DFT results

formula & symmetry & theory & result \\
\hline
Rb3InBr4 & I4/mmm & r2SCAN+rVV10 & minimum In–Br interatomic distance 3.31 Å; minimum Rb–Br interatomic distance 3.38 Å \\
Ba$_2$TiO$_3$F & P4/nmm, No. 129 & r2SCAN+U & cell volume per atom 16.2 Å³ per atom \\
V$_2$Pt$_9$Ga & P4/mmm, No. 123 & DFT-r2SCAN & n(Ga 4p) per atom summed over filled states 2.2; DOS-weighted average of E − E$_F$ over occupied Ga 4p states -5.07 eV \\
Li$_2$Fe(HPO$_4$)(PO$_4$) & P2$_1$, No. 4 & r2SCAN+U & minimum H–O interatomic distance 1.04 Å; minimum P–O interatomic distance 1.53 Å; minimum Li–O interatomic distance 1.93 Å; minimum Fe–O interatomic distance 1.96 Å \\